Computed values

When PbGeTe4 (space group I422) is calculated with optB86b-vdW, the DOS near EF (about ±0.4 eV) is 0.248 states/eV per atom.
When Ta3NbV4Al4 (space group Pmm2) is calculated with r2SCAN+SOC, the DOS near EF (about ±0.4 eV) is 0.774 states/eV per atom and the ΔH_mix relative to TaVAl (Imma) and NbVAl (Imma) is 1.225 meV atom⁻¹.